{"formula": "cubic Al2Rh6B", "sg": "Fm-3m", "case": "(111)-oriented surface, t_film = 4.5 Å", "xc": "optB88-vdW", "electronic DOS in a window of about ±0.2 eV centered on the Fermi energy [states/eV per atom]": 1.360}
{"formula": "hexagonal GaPd2Sr", "sg": "P63/mmc", "case": "neutral point defect H_i, 32-atom cell, chemical potentials of the pure elements", "xc": "DFT (PBEsol)", "E_form [eV]": -0.59}
{"formula": "orthorhombic Ni2Fe3", "sg": "Pmna", "case": "(100)-oriented surface, t_film = 8.0 Å", "xc": "DFT-LDA", "work function [eV]": 5.19}
{"formula": "TaCo2Ni", "case": "(0001) film, about 12 Å thick (on the ordered crystal's own axes), with Cu for the outermost Co", "xc": "DFT (PBEsol)", "work function [eV]": 4.77}
{"formula": "monoclinic ScYO4", "sg": "Cm", "case": "(010)-oriented surface, t_film = 5.3 Å", "xc": "vdW-DF3-opt1", "remark": "doubtful: it includes the strain energy of another functional's geometry", "surface energy σ [J m⁻²]": 1.57}
{"formula": "hexagonal AlZnHf4N2", "sg": "P-6m2", "case": "(11-20)-oriented surface, t_film = 8.0 Å", "xc": "r²SCAN+SOC", "electronic DOS in a window of about ±0.2 eV centered on the Fermi energy [states/eV per atom]": 0.534}
{"formula": "tetragonal Al3ZnRu2", "sg": "P4/mmm", "case": "(101)-oriented surface, t_film = 5.8 Å", "xc": "r2SCAN meta-GGA", "avg. NN distance rNN [Å]": 2.463, "geometric slab thickness excluding atomic radii [Å]": 4.772, "shortest interatomic contact [Å]": 2.434}
{"formula": "trigonal Nb2C", "sg": "P-3m1", "case": "(10-10)-oriented surface, t_film = 10.8 Å", "xc": "DFT (PBEsol)", "avg. NN distance rNN [Å]": 2.145, "geometric slab thickness excluding atomic radii [Å]": 9.382, "shortest interatomic contact [Å]": 2.088}
{"formula": "Na3H2I", "sg": "Immm", "case": "(100) surface, 8.6 Å film", "xc": "TASK", "valence band maximum below the vacuum level [eV]": 5.09}
{"formula": "tetragonal Cu8Ag", "sg": "I4/mmm", "xc": "mBEEF", "electronic DOS in a window of about ±0.4 eV centered on the Fermi energy [states/eV per atom]": 0.277}
{"formula": "tetragonal Al2CuAg3", "sg": "P4mm", "case": "(110)-oriented surface, t_film = 4.3 Å", "xc": "HSEsol", "work function [eV]": 4.29}
{"formula": "monoclinic RbGeBr2I", "sg": "P21/m", "case": "neutral point defect I_Ge, 30-atom cell, chemical potentials of the pure elements", "xc": "r2SCAN meta-GGA", "E_form [eV]": 1.69}
{"formula": "La4O", "sg": "Pm-3m", "case": "F substituting for O, 25% F", "xc": "r2SCAN meta-GGA", "cell length a [Å]": 5.228, "mean distance between the dopant and its 6 nearest neighbours [Å]": 2.732, "ΔV/V (per-atom volumes) [%]": 1.507}
{"formula": "half-Heusler BiCoZr", "xc": "r²SCAN+rVV10", "V/N [Å³ per atom]": 19.5}
{"formula": "cubic perovskite CdCsCl3", "case": "neutral point defect H_i, 35-atom cell, chemical potentials of the pure elements", "xc": "DFT-LDA", "remark": "doubtful: it includes the strain energy of another functional's geometry", "E_form [eV]": 0.68}
{"formula": "tetragonal PdRu4Ti5", "sg": "P4/mmm", "case": "(101)-oriented surface, t_film = 9.0 Å", "xc": "HSE06 hybrid DFT", "remark": "doubtful: it includes the strain energy of another functional's geometry", "surface energy σ [J m⁻²]": 2.79}
{"formula": "monoclinic Mo4W3Nb4", "sg": "C2/m", "case": "(110)-oriented surface, t_film = 13.3 Å", "xc": "r2SCAN meta-GGA", "avg. NN distance rNN [Å]": 2.701, "geometric slab thickness excluding atomic radii [Å]": 12.69, "shortest interatomic contact [Å]": 2.593}
{"formula": "tetragonal In8Ag", "sg": "I4/mmm", "case": "(110)-oriented surface, t_film = 13.9 Å", "xc": "r²SCAN+SOC", "electronic DOS in a window of about ±0.2 eV centered on the Fermi energy [states/eV per atom]": 0.405}
{"formula": "orthorhombic RhIrLa2Mg4", "sg": "Amm2", "case": "(010)-oriented surface, t_film = 6.2 Å", "xc": "r2SCAN meta-GGA", "surface energy σ [J m⁻²]": 0.99}
{"formula": "rhombohedral HgNiF6", "sg": "R-3", "case": "point defect Ga_Hg, sublattice concentration 1/4", "xc": "RS-DDH", "calculated largest energy gap near the Fermi level [eV]": 1.307, "calculated E_LUMO − E_HOMO [eV]": 0.000, "net spin magnetisation per cell [μB]": 1, "largest on-site spin moment [μB]": 0.476}
{"formula": "tetragonal InAg2Mg2", "sg": "P4/mbm", "xc": "BLYP", "remark": "doubtful: it includes the strain energy of another functional's geometry", "formation enthalpy [eV/atom]": -0.17}
{"formula": "orthorhombic Rb2P3", "sg": "Fmmm", "case": "neutral point defect V_Rb (10-fold site), 30-atom simulation cell", "xc": "r²SCAN+D3(BJ)-ATM", "remark": "doubtful: the moment doesn't fit the electron count, so bands are partly filled on this k-mesh", "net spin magnetisation per cell [μB]": 0.713, "largest on-site spin moment [μB]": 0.067}
{"formula": "orthorhombic CuPtFe", "sg": "Imm2", "case": "(110)-oriented surface, t_film = 8.6 Å", "xc": "DFT (PBEsol)", "work function [eV]": 5.21}
{"formula": "monoclinic Hg2Mg2SeTe3", "sg": "Cm", "xc": "HSE06 hybrid DFT", "calculated electronic band gap [eV]": 0.44}